Computed values

Task: estimate the rev-vdW-DF2 result for an ordered monolayer of the thiol C10H5F17S (R-SH → RS* + H*, R = 1H,1H,2H,2H-perfluorodecyl, H* on a surface anion) on bare tetragonal SrTiO3(001), TiO2-ended (1.65 molecules per nm², 1 per cell) (remark: this kind of calculation missed its lab check; such tilts were far too large).
Answer: tilt of the tails from the surface normal 65 degrees

Q: What does rev-vdW-DF2 give for an ordered monolayer of the phosphonic acid C6H6F9O3P (R-PO(OH)2 → RPO3H* + ½ H2, R = 1H,1H,2H,2H-perfluorohexyl) on bare Ag(111) (3.47 molecules per nm², 1 per cell) (remark: this kind of calculation missed its lab check; such tilts were far too large)?
A: The tilt of the tails from the surface normal is 38 degrees.

Q: What does rev-vdW-DF2 give for an ordered monolayer of the phosphonic acid C12H11O3P (R-PO(OH)2 → RPO3H* + H*, R = biphenyl-4-yl, H* on a surface anion) on bare AlN(10-10) (3.24 molecules per nm², 1 per cell) (remark: this kind of calculation missed its lab check; such tilts were far too large; protons moved, so the layer isn't quite the equation's product)?
A: The tilt of the tails from the surface normal is 43 degrees.

Q: What does rev-vdW-DF2 give for an ordered monolayer of the amine C4H11N (R-NH2 → RNH2*, R = butyl) on bare Pt(111) (5 molecules per nm², 1 per cell) (remark: this kind of calculation missed its lab check; such tilts were far too large)?
A: The tilt of the tails from the surface normal is 33 degrees.